Computed values

indium antimonide (InSb) in P4<sub>2</sub>/mnm, tetragonal, (1 0 0) slab, 11.9 Å film
functional: DFT-PBEsol
surface energy: 0.3 J/m2

In2AlN3 in R3
functional: DFT-HSE06
theoretical widest gap near the Fermi level: 1.742 eV
theoretical gap between filled and empty levels: 1.742 eV

Cs2MoOF5 in I4mm, (100) surface, 9.7 Å film
functional: DFT-r2SCAN
net magnetic moment: 0.1 μB/atom

Ga3 La1 in P6<sub>3</sub>/mmc, hexagonal, substitutional silicon impurity at the gallium site, 1 in 18
functional: DFT (LDA)
density of states within about 0.4 eV of the Fermi level: 0.316 states/eV per atom

Ti5Co3 in P63/mcm, neutral Ti vacancy (8-fold site), 32-atom cell, Co-rich
functional: DFT-HSE06
remark: doubtful: it includes the strain energy of another functional's geometry
formation energy: 1.3 eV

ordered AgCl<sub>0.5</sub>Br<sub>0.5</sub> in Fmm2, orthorhombic
functional: DFT-HSE06
theoretical smallest direct gap: 2.705 eV

As1 Bi2 In2 Sr2 in C2/m, monoclinic, neutral vacant indium site, 28-atom cell
functional: DFT-HSE06
density of states within about 0.4 eV of the Fermi level: 0.278 states/eV per atom

Sn2 Y1 Zn1 (1 0 0) surface in P4/nmm, tetragonal, 8.6 Å film
functional: r²SCAN+SOC
work function: 3.9 eV

C3 N6 Y2 in R-3c, rhombohedral
functional: CAM-B3LYP
theoretical band gap: 8.2 eV

Hf2PdSi2 in Immm, (100) surface, 5.7 Å film
functional: DFT-r2SCAN
density of states within about 0.2 eV of the Fermi level: 0.589 states/eV per atom

Hf2PdCu2 in P4/mbm, (101) surface, 12.3 Å film
functional: DFT-r2SCAN
mean distance to the nearest neighbour: 2.538 Å
distance between the film's outermost nuclei: 11.64 Å
shortest distance between two atoms: 2.356 Å

Al7 Ga1 N4 P4 in P1, triclinic
functional: GW (G0W0@r²SCAN)
theoretical band gap: 1.2 eV

Hf2 S3, (010) slab, about 11 Å thick, with O for the outermost S
functional: DFT-HSE06
density of states within about 0.2 eV of the Fermi level: 0.298 states/eV per atom

Au2 Mg4 Pd1, (0001) slab, about 15 Å thick (on the ordered crystal's own axes), with Ag for the outermost Mg
functional: DFT-r2SCAN
work function: 3.9 eV

Ag8 Cu1, (100) slab, about 9 Å thick ({731} on the underlying cubic axes), with Pd for the outermost Ag
functional: DFT-HSE06
density of states within about 0.2 eV of the Fermi level: 0.277 states/eV per atom

Br6 La1 Rb1 Tl2 in R3, rhombohedral
functional: SevenNet-l3i5 (machine-learned potential)
elastic constant C44: 4.77 GPa
Poisson's ratio (Hill average): 0.390

Mo2 Pt1 Rh1 in P4/mmm, tetragonal, neutral boron interstitial defect, 32-atom cell, from the pure elements
functional: DFT-PBEsol
formation energy: 0.7 eV

YNi4In in F-43m, neutral Y-on-In antisite, 24-atom cell, from the pure elements
functional: DFT-PBEsol
formation energy: -0.2 eV

O5 Pb1 Ti2 in Pmmn, orthorhombic, neutral vacant oxygen site (2-fold site), 32-atom cell, from the pure elements
functional: DFT-r2SCAN
formation energy: 5.7 eV

Ag1 Au1 Sn1 in F-43m, cubic, neutral tin antisite on the silver site, 24-atom cell, from the pure elements
functional: DFT-PBEsol
formation energy: -0.5 eV

lithium aluminum molybdate (LiAlMo<sub>2</sub>O<sub>8</sub>) in P-1, triclinic, substitutional tungsten impurity at the molybdenum site (site 1 of 2), 1 in 8
functional: DFT-r2SCAN
remark: doubtful: the cell isn't fully relaxed
substitution energy: -0.7 eV

As2 Au1 F12 in P-1, triclinic, substitutional selenium impurity at the fluorine site (site 5 of 6), 1 in 24
functional: HSE06+D3(BJ)
remark: doubtful: it includes the strain energy of another functional's geometry
substitution energy: 2.2 eV

Cu2 In1 S2 Se1 in Cc, monoclinic, substitutional tellurium impurity at the selenium site, 1 in 6
functional: PET-OMat-S (machine-learned potential)
substitution energy: 0.4 eV

S5 Se1 Zn6 (1 0 0) surface in C2, monoclinic, 5.7 Å film
functional: HSE12
remark: doubtful: it includes the strain energy of another functional's geometry
surface energy: 0.5 J/m2